First-principles data

| Crystal | Symmetry | Case | Functional | Remark | Result |
|---|---|---|---|---|---|
| monoclinic Ga₄B₂N₄AsP | Cm | - | HSEsol | - | calculated band gap 1.81 eV |
| rhombohedral MgMn₃AuSn | R3m | - | N12 | not the ground state; doubtful | energy of formation 0.13 eV/atom |
| TaNb3Pt | Cm | - | DFT (r2SCAN) | - | density 12.60 g/cm³; mean distance to the nearest neighbour 2.749 Å; lattice constant a 13.33 Å; lattice constant b 4.682 Å; lattice constant c 2.784 Å; β of the conventional cell 96.68 ° |
| cubic Ca₃PbF₈ | Pm3̄m | -0.8% isotropic strain within the (001) plane | DFT (PBEsol) | - | lowest optical phonon at the zone centre (negative if imaginary) 105.3 cm⁻¹; mean electronic relative permittivity 2.619; long-wavelength refractive index (mean over directions) 1.618; birefringence (extraordinary less ordinary index) 0.006 |
| rhombohedral TaNbMo₃ | R3m | - | hybrid DFT (HSE06) | - | energy of formation -0.17 eV/atom |
| tetragonal Y₂CoCuC | P4/mmm | using the Y₂CoPdC cell parameters | hybrid DFT (HSE06) | - | net moment 0.01 μB/atom |
| orthorhombic Ba₂Cu₂In | Immm | - | DFT (PBEsol) | - | lowest optical phonon at the zone centre (negative if imaginary) 68.87 cm⁻¹ |
| Sr2ScO3Cl | P4/nmm | +3% uniaxial strain along [110], other dimensions held | MS1 | - | calculated smallest direct gap 4.709 eV |
| monoclinic Hf₂TiO₆ | C2/m | - | LDA+U | - | energy of mixing from HfO2 and TiO2 in the C2/m structure 1.119 meV/atom |
| B5P3NSb | R3m | - | PET-OMat-S (machine-learned potential) | - | volume 11.9 Å³/atom |
| tetragonal Cd₂SSe | I4₁/amd | - | DFT (r2SCAN) | - | energy of formation -0.70 eV/atom |
| Ga3B2P3Sb2 | R3m | +1% biaxial strain in the (0001) plane | DFT (r2SCAN) | - | lowest optical phonon at the zone centre (negative if imaginary) 43.45 cm⁻¹ |